r2SCAN run on Fe5GaGe2 in I4/mmm finished: incompressibility = 133 GPa
r2SCAN run on MnPd3Cu4 in Immm finished: incompressibility = 161 GPa
r2SCAN run on NiSnSb in P2_1/c finished: incompressibility = 80 GPa
r2SCAN run on Rb2Sr(SeO4)2 in R-3m finished: incompressibility = 42 GPa
r2SCAN run on ZrNb2C2 in C2/c finished: incompressibility = 209 GPa
r2SCAN run on La3BeCrS7 in P6_3 finished: incompressibility = 59 GPa
r2SCAN run on HfNiH3 in Cmcm finished: incompressibility = 172 GPa
r2SCAN run on Th2TiAl3 in R-3m finished: incompressibility = 87 GPa
r2SCAN run on PtAg8 in I4/mmm finished: incompressibility = 117 GPa
r2SCAN run on hexagonal MnNiGe finished: incompressibility = 138 GPa
r2SCAN+rVV10 run on Na3GdCl6 in R-3 finished: incompressibility = 24 GPa
r2SCAN+U run on Cu3MgV4O14 in P1 finished: incompressibility = 76 GPa
r2SCAN run on NaSrP in F-43m finished: incompressibility = 35 GPa
r2SCAN run on NaSbTeO6 in Imma finished: incompressibility = 126 GPa
r2SCAN run on Zr2Fe3Ga in P6_3/mmc finished: incompressibility = 134 GPa
r2SCAN run on 2H delafossite YCuO2 finished: incompressibility = 128 GPa